{"compound": "CuTe2Br", "space_group": "P21/c", "method": "r²SCAN+rVV10", "net moment [μB/atom]": 0.0}
{"compound": "RhIrCu2", "space_group": "R3m", "method": "r2SCAN", "energy of formation [eV/atom]": 0.1}
{"compound": "AcAuH2", "space_group": "Fm-3m", "system": "(311) surface", "method": "r²SCAN+rVV10", "surface energy [J/m2]": 0.7}
{"compound": "Bi2CuFeO6", "space_group": "R3", "method": "r²SCAN+U", "net moment [μB/atom]": 0.3}
{"compound": "Pt₃Cu on Pd-covered Ru(0001)", "method": "PBE", "d-band centre [eV]": -2.14, "lowest exchange energy with the second layer [eV]": -0.17, "height of OH above the scaling line [eV]": 0.31, "overpotential of oxygen reduction [V]": 0.741}
{"compound": "ZrGa₃", "space_group": "Pm-3m, No. 221", "method": "r2SCAN", "energy of formation [eV/atom]": -0.5}
{"compound": "ThPd₂", "space_group": "Cmcm, No. 63", "method": "r2SCAN", "net moment [μB/atom]": 0.0}
{"compound": "RaBaH₄", "space_group": "Pmc2₁, No. 26", "method": "rev-vdW-DF2", "volume [Å³/atom]": 19}